Calculated properties

Compound & Symmetry & System & Functional & Remark & Result \\
\hline
As2O3 & - & two-dimensional (2D) nanosheet & GGA-PBEsol & - & ionization energy 6.1 eV \\
Li3Fe3PtO8 & R-3m & - & rSCAN & not the ground state & largest spin moment on one atom 4.082 μB \\
SiGe & P21/m & +2.4% biaxial strain in the (001) plane & r²SCAN & - & electron effective mass 0.15 electron masses \\
Sr2TiSnO6 & I4/m & +3% uniaxial strain along [110] & rigid-ion Morse (force field) & doubtful & energy relative to the unstrained cell 6.407 meV/atom; uniaxial stress, positive in tension 5.166 GPa \\
Pb2SeCTe5 & P3m1 & - & optB88-vdW & doubtful: it includes the strain energy of another functional's geometry & formation energy 0.4 eV per atom \\
Cu6InBi & No. 25 & - & PET-OMat-S (machine-learned potential) & - & shear modulus (Hill average) 33.18 GPa; Young's modulus (Hill average) 88.62 GPa; Poisson's ratio (Hill average) 0.335; longitudinal speed of sound in a polycrystal 3.742 km/s; transverse speed of sound in a polycrystal 1.863 km/s; elastic Debye temperature 250.6 K \\
Dy6Fe6As12P5 & No. 217 & - & GGA-PBE & - & formation energy -0.5 eV per atom \\
ordered CuGa0.5Al0.5O2 & No. 164 & - & GGA-PBEsol & - & shear modulus (Hill average) 70.60 GPa; Young's modulus (Hill average) 186.6 GPa; elastic constant C11 267.9 GPa; elastic constant C12 82.59 GPa; elastic constant C13 102.6 GPa \\